With DFT-HSE06, we obtain for S on Si's site next to a vacancy of Si in diamond cubic Si (Fd-3m) (charge -1, spin 1/2, about Cs symmetry, nucleus: Si with 4 Si at 2.37 to 2.43 Å, 2.43 Å from the atom with the most spin, mean of 2 alike) (remark: sensitive to the k-mesh; rough, as it's sensitive to the k-mesh; the isotropic part lacks core polarization) an isotropic ²⁹Si hyperfine coupling a of -61.5 MHz and an axial ²⁹Si hyperfine coupling b (A∥ = a + 2b) of -6.04 MHz.

Calculations on an isolated pair of neutral In and Xe atoms (lowest electronic state found, spin-unrestricted) with scalar-relativistic MP2 (remark: less sure, as one determinant describes the pair poorly; unlike r2SCAN's) yield a net number of unpaired spins (0.6 Å apart) of 3.

Calculations on perovskite-type SrTiO3 incorporating 1 Al on the Ti sublattice and 1 H in the interstices per 4 formula units (lowest-energy config. found, stress = 0, SG P1, pseudocubic a ≤ b ≤ c) with DFT-PBEsol (remark: not checked against measurements) yield a lattice constant a of 3.843 Å, a lattice constant b of 3.901 Å, a lattice constant c of 3.912 Å, a volume per formula unit of 58.64 Å³, a mean bond angle at the anions that join octahedra of 170.2 degrees and a largest deviation of a cell angle from 90° of 0.9 degrees.

Calculations on Au2TiAl (Fm-3m) (r2SCAN structure) with DFT-PBEsol (remark: the lattice has imaginary phonons at 295 K in one or more functionals) yield a mean Fermi velocity of 5.26 ×10⁵ m/s.

With PBE0-D3(BJ)//ωB97X-D3(BJ), we obtain for the gas-phase dissociative ionization e⁻ + ZrMeF3 → ZrF3⁺ + CH3 + 2 e⁻ (remark: not checked against measurements) a thermochemical threshold energy at 0 K of 11.00 eV.

With r²SCAN ΔSCF on r²SCAN+rVV10 geometries, we obtain for a C atom (bonded to 3 H and C; one of 3 alike) of intact adsorbed tBuCOOH on a-Al2O3 functionalized with OH at 7.2 groups/nm² (adsorbed at an areal density of 0.90/nm²) (remark: not checked against measurements; one small patch, and a learned potential made the glass; the surface is metastable, as it has a lower form) a core-level C 1s binding-energy shift (relative to C bonded to 3 H and C in gaseous tBuCOOH) of -0.27 eV, an initial-state part of the C 1s shift (relative to C bonded to 3 H and C in gaseous tBuCOOH) of 0.46 eV and a final-state (screening) part of the C 1s shift (relative to C bonded to 3 H and C in gaseous tBuCOOH) of -0.73 eV.

With HSE06-D3(BJ)//r²SCAN+rVV10, we obtain for the reaction Sc(CH3)* + F* + CH4(g) → Sc(CH3)2* + HF(g) at a top Sc atom (originally bonded to 5 F) on ScF3(100) at its fivefold site (simulation cell with a 1.62 nm² cross-section parallel to the surface) (remark: not checked against measurements; a state may be metastable) a reaction energy of the ligand's uptake of 3.15 eV.

Calculations on the Al adatom on the Al/Lu-terminated (111) surface of Cu3Au-type Al3Lu (ideal bulk termination) with DFT-r2SCAN (remark: not checked against measurements; this ideal face wouldn't be stable in equilibrium) yield a Vineyard attempt frequency of 39 THz and a magnitude of the saddle's imaginary frequency of 1.7 THz.

With scalar-relativistic r²SCAN, we obtain for an isolated pair of neutral B and Ar atoms (lowest electronic state found, relative to the separate atoms) (remark: not checked against measurements) an interaction energy (1.3 Å apart) of 7.742 eV, an interaction energy (1.4 Å apart) of 5.248 eV, an interaction energy (1.5 Å apart) of 3.666 eV, an interaction energy (1.6 Å apart) of 2.631 eV, an interaction energy (1.8 Å apart) of 1.427 eV and an interaction energy (2 Å apart) of 0.786 eV.

With r²SCAN+rVV10, we obtain for an unsupported (100) nanosheet comprising 8 cationic layers of orthorhombic Pbcn-ZrO2 (indices based on a 5.0 × 5.6 × 5.2 Å unit cell, bare surfaces) (remark: this method missed its lab check; the Pbcn crystal isn't quite a minimum; it may have no barrier to the lower form; only metastable) a change from the bulk in the spacing between cation layers 1 and 2 (counted from the surface, mean of both faces) of -12.2 %, a change from the bulk in the spacing between cation layers 2 and 3 (counted from the surface, mean of both faces) of 4.0 %, a change from the bulk in the spacing between cation layers 3 and 4 (counted from the surface, mean of both faces) of -5.5 % and a change from the bulk in the spacing between cation layers 4 and 5 (counted from the surface, mean of both faces) of 3.2 %.

With DFT-r2SCAN, we obtain for Hf at a substitutional site (Hf_Ag) in 3C-Ag (remark: the same calculation in PBEsol missed its lab check) a relaxation volume of 3.1 Å³, a slope of the formation energy with tensile biaxial strain in the (111) plane of -22 meV/% and a slope of the formation energy with tensile strain under uniaxial stress along [100] of -3 meV/%.

With rev-vdW-DF2, we obtain for Sn substitutional at the Se site of freestanding single-layer 1T-SnSe2 (remark: a carrier spreads over the cell; the same atoms are lower as another defect; such values missed their lab check) a transition level above valence band (+2/+1) of -0.39 eV, a transition level below conduction band (+2/+1) of 1.10 eV and a transition level relative to the vacuum level (+2/+1) of -6.56 eV.

With PBEsol on r²SCAN geometries, we obtain for one impact of a neutral 5 eV F atom on clean monoclinic HfO2(-111) surface (incident along the normal, aimed at a point 0.1 Å from the highest Hf atom, on a line that passes 1.69 Å from O at the top and 0.10 Å from Hf 0.9 Å below the top, slab at 0 K, at the moment of the greatest force on the projectile) (remark: not checked against measurements; one trajectory, not a mean) a potential energy (relative to the slab at rest and the projectile far away) of 3.62 eV.

Calculations on the reaction Mo(C6H6)2* + O* → Mo(cyclo[CCHCHCHCHCH])(C6H6)* + OH* on Mo(321) with rev-vdW-DF2 (remark: this method puts whole depositions too far uphill) yield a reaction energy (each species adsorbed separately) of -0.42 eV.

With r²SCAN+rVV10, we obtain for the etch step (*N)3Si(NH2) + HF(g) + NH3(g) → (*N)3SiF + NH3(g) + NH3(g) (HF replacing NH2, with NH3 as the proton's relay) on non-crystalline Si3N4 with surface concentrations [NH2] = 4.3 nm⁻² and [NH] = 4.3 nm⁻² (surface Si with pre-reaction bonds to N of 1.73, 1.73, 1.79 and 1.79 Å, of which the 1.73 Å one breaks, lateral cell area 1.16 nm²) (remark: its edge-sharing tetrahedra may be unusually reactive; one patch of a glass that a learned potential made; one site of one small amorphous model; the surface is metastable, as it has a lower form) a highest occupied level of the slab (after the step, with any gaseous product gone, relative to vacuum) of -4.91 eV, a lowest unoccupied level of the slab (after the step, with any gaseous product gone, relative to vacuum) of -1.03 eV and a change in the cell's outward dipole (after the step, with any gaseous product gone, from the surface before the step) of -0.25 e Å.

With r²SCAN+rVV10, we obtain for pseudomorphic W/ML-WSe2, where ML denotes a single layer of WSe2 (θ = 1 ML) (remark: a form with a torn or sheared substrate is lower) a work function of 4.77 eV, a shortest distance from the first layer to substrate Se of 2.46 Å, a Bader charge per atom of the first layer of 0.46 e, a magnitude of the top layer's Hirshfeld spin moment per atom of 0.28 μB and a top layer's d-band centre relative to the Fermi level of -0.32 eV.

Calculations on the reaction O-H* + Hf(MeCp)2Me(OMe) → O-Hf(MeCp)2Me* + MeOH (Hf(MeCp)2Me(OMe) = methoxo(methyl)bis(methylcyclopentadienyl)hafnium) at a full inhibitor layer of trimethoxy(propyl)silane (bound by Si(nPr)(OMe)3 + H* → SiC5H13O2* + CH4O; 2.8 per nm²), less one molecule per cell, on amorphous SiO2 with 4.1 OH per nm² (1.45 nm² cell) with HSE06-D3(BJ)//r²SCAN+rVV10 (remark: not checked against measurements; one patch of a glass that a learned potential made; the slab has a lower form) yield a transition-state energy (relative to the separated reactants) of 0.08 eV, an activation barrier (from the adsorbed state) of 0.98 eV, a shift of the transition-state energy by the inhibitor (inhibited less uninhibited surface, each at its best site) of 1.02 eV and a reaction energy (from the separated reactants to the separated products) of -0.10 eV.

Calculations on Mo at the Al position (Mo_Al) in cubic Al3Sc (Pm-3m) (rich limits from the elemental reference phases or the onset of spontaneous vacancy formation, neglecting secondary compound phases) with DFT-r2SCAN (remark: not checked against measurements) yield a solution energy (Al-rich, Mo from bulk Mo) of 0.84 eV and a solution energy (Sc-rich, Mo from bulk Mo) of 0.18 eV.

With rev-vdW-DF2, we obtain for the surface reaction CH3C(CH)O_ads → CH3C(C)O_ads + H_ads on single-crystal Ni(111) a C-H distance in the transition state (breaking bond) of 1.78 Å, a magnitude of the transition state's imaginary frequency (rigid slab) of 679 cm-1, a net Bader charge on the adsorbate in the transition state of -0.63 e and a zero-point correction to the forward barrier of -0.13 eV.

Calculations on Co in an interstitial position (Co_i) in 4H-SiC (total spin moment of 2 μB in the +1 charge state and 1 μB in the 0 charge state, with a metastable structure in the +1 charge state) with DFT-HSE06 (remark: one charge is never the lowest (negative U); such values missed their lab check) yield an emission width at 0 K (electron capture at charge +1) of 0.34 eV and an emission width at 0 K (hole capture at charge 0) of 0.32 eV.

With PBE0-D3(BJ)//ωB97X-D3(BJ), we obtain for the reaction PFCl2(g) + e⁻ → PFCl⁺(g) + Cl⁻(g) + e⁻ (remark: not checked against measurements) a thermochemical threshold energy at 0 K of 8.75 eV.

Calculations on an O atom (bonded to 1 Ga and 2 Zn; 3.83 Å from the defect) at interstitial H (charge -1; as H on metal; nearest metals Ga at 1.6 Å, Ga at 3.3 Å, Zn at 3.5 Å, Zn at 3.5 Å and Ga at 3.6 Å) in amorphous InGaZnO4 of low density (4.75 g/cm³) with DFT-r2SCAN (remark: not checked against measurements; a learned potential made the glass; usually not the lowest form at this charge; includes a lasting rearrangement of the glass; without the cell's charged background, about 0.2 eV higher per unit of positive charge; with the core hole its sign may differ) yield an initial-state O 1s binding-energy shift (relative to its element's mean in the defect-free film) of 0.27 eV and an initial-state O 1s binding-energy shift (relative to the same atom without the defect) of 0.00 eV.

Calculations on Ru(CH2C(CH)CH2)(CO)3 on Ru(0001) with rev-vdW-DF2 (remark: a ligand is bound by another atom than usual) yield a net Bader charge on the adsorbate of -1.23 e, a work function change on adsorption (one adsorbate per 1.59 nm²) of -0.03 eV and a highest harmonic wavenumber of the adsorbate of 3064 cm-1.

With PBEsol on r²SCAN+rVV10 geometries, we obtain for a w-AlN(0001) capacitor with MoO2-terminated SrMoO3(001) electrodes under short-circuit boundary conditions (8 cation planes thick, cubic perovskite SrMoO3 strained to fit the film, single domain) (remark: not checked against measurements; an electrode reconstructed; an interface reacted; sensitive to spin) an out-of-plane electric field in the film (negative if it opposes the polarization) of -6.9 MV/cm.

With DFT-r2SCAN, we obtain for polar orthorhombic (Pca21) HfO2 with La on 3.12% of the cation sites and Ta on 3.12% of the cation sites (stress-free, Hf30LaTaO64 SQS supercell, one configuration) (remark: not checked against measurements) a mean optical permittivity of 4.73.

Calculations on gaseous Mo(cod)(CO)2 (name: dicarbonyl(1,5-cyclooctadiene)molybdenum) with ωB97M-V//ωB97X-D3(BJ) yield a ground-state spin multiplicity of 1.

With HSE06 on r²SCAN+rVV10 geometries, we obtain for 5-ML MoS2 with AbA/BaB/AcA/BaB/AbA interlayer registry (stacking order: bottom → top, anions: uppercase) (remark: not checked against measurements) a conduction band minimum relative to the vacuum above (at K) of -4.218 eV, a share of the conduction band minimum on layer 1 from the bottom of 0.00 %, a share of the conduction band minimum on layer 2 from the bottom of 50 %, a share of the conduction band minimum on layer 3 from the bottom of 0.00 %, a share of the conduction band minimum on layer 4 from the bottom of 50 % and a share of the conduction band minimum on layer 5 from the bottom of 0.00 %.

With RPBE ΔSCF on r²SCAN+rVV10 geometries, we obtain for a C atom (bonded to H and 2 C; one of 3 alike) of intact adsorbed benzaldehyde on bare Cu(111) surface (adsorbed at an areal density of 1.14/nm²) (remark: its lab check passed, but had no case like this) a core-level C 1s binding energy (from the Fermi level, calibrated to one measured line) of 284.28 eV.

Calculations on the reaction SiCl2(g) + Cl* → SiCl3* (insertion in a surface bond) at a surface Si atom on chlorine-covered silicon (001)-2×1 surface with a single subsurface phosphorus atom immediately under the reacting site (cell cross-section 2.36 nm² parallel to the surface) with transition-state theory on rev-vdW-DF2//r²SCAN+rVV10 (remark: not checked against measurements) yield a log10 of the rate of crossing the barrier in s⁻¹ (from the gas at 1 Torr, per free site, 400 °C) of 0.9, a log10 of the rate of crossing the barrier in s⁻¹ (from the gas at 1 Torr, per free site, 600 °C) of 1.0, a log10 of the rate of crossing the barrier in s⁻¹ (from the gas at 1 Torr, per free site, 800 °C) of 1.1, a log10 of the rate of crossing the barrier in s⁻¹ (from the gas at 1 Torr, per free site, 1000 °C) of 1.2, a log10 of the rate constant of crossing the barrier in s⁻¹ (from the start of the path, 400 °C) of 10.0 and a log10 of the rate constant of crossing the barrier in s⁻¹ (from the start of the path, 600 °C) of 10.3.

Calculations on the W-rich antiphase boundary on (0 0 1) with displacement vector 1/3[0 0 -1] in C11b WSi2 with PBEsol + Landauer transport (remark: the same calculation in r2SCAN missed its lab check on pure metals' clean boundaries; sensitive to the cell, as the crystal has few channels) yield a specific resistance of 14.5 fΩ m², a mean electron reflection probability of 68.6 % and a Landauer conductance per area of 0.04732 ×10¹⁵ S/m².

With a collision-limit estimate on ωB97M(2)//PBE0-D3(BJ), we obtain for the gas-phase reaction TaH2 → TaH + H (remark: not checked against measurements; spin-orbit coupling is treated only roughly; a ground state's spin is unsure) a log10 of an upper bound on the high-pressure rate constant in s⁻¹ (200 °C) of -18.2, a log10 of an upper bound on the high-pressure rate constant in s⁻¹ (300 °C) of -12.4 and a log10 of an upper bound on the high-pressure rate constant in s⁻¹ (400 °C) of -8.3.

Calculations on a neutral Se atom interacting with a neutral Hf atom in vacuum (state: lowest found, energy reference: free atoms) with scalar-relativistic ωB97M-V (remark: not checked against measurements) yield an interaction energy (0.35 Å apart) of 8428.6 eV, an interaction energy (0.4 Å apart) of 5716.4 eV, an interaction energy (0.45 Å apart) of 4017.1 eV, an interaction energy (0.5 Å apart) of 2891.4 eV, an interaction energy (0.6 Å apart) of 1527.5 eV and an interaction energy (0.7 Å apart) of 841.9 eV.